Q: What does DFT-PBEsol give for CoFe₂Ni₂ (R3̄m, rhombohedral) (+1.5% (0001) biaxial strain)?
A: The density of states within about 0.2 eV of the Fermi energy is 1.123 states/eV per atom, the spin polarisation in the vicinity of the Fermi level is -63.83 %, the maximum site-projected spin moment is 2.442 Bohr magnetons, the ΔE vs. the undeformed cell is 6.453 meV/atom and the average in-plane stress (tensile positive) is 6.385 GPa.